Computed values

amorphous gallium zinc oxide (1:2 Ga:Zn) with one O replaced by N (at an O site originally bonded to Ga at 1.89 Å, Ga at 1.95 Å, Zn at 2.09 Å, Zn at 2.15 Å) was studied in HISS (remark: a learned potential made the glass; not checked against measurements, and a related check on crystals missed; a single hole may be bound too weakly; one site in one model; may include the glass's own relaxation), where its trap depth E_c − E_t (0/+) equals 1.20 eV, its trap depth E_c − E_t (-/0) equals 1.53 eV, its trap level E_t − E_v (0/+) equals 2.50 eV and its trap level E_t − E_v (-/0) equals 2.17 eV.